Computed values

According to rev-vdW-DF2//r²SCAN+rVV10, the reaction O-H* + MoCl5 → O-MoCl4* + HCl on (001)-oriented monoclinic HfO2 with an aminated surface of 3.8 NH2 bridges and 3.8 OH bridges per nm² (slab cell with a surface area of 1.06 nm²) (remark: not checked against measurements; the slab has a lower form) has an adsorbed-product state energy with respect to the isolated reactants of -1.22 eV, a reaction energy from the separated reactants to the separated products of -0.84 eV and a by-product desorption energy of 0.38 eV.